Computed values

| formula | symmetry | method | calculated E_g [eV] |
|---|---|---|---|
| Ag2As3 | C2/m | hybrid DFT (HSE06) | 0.77 |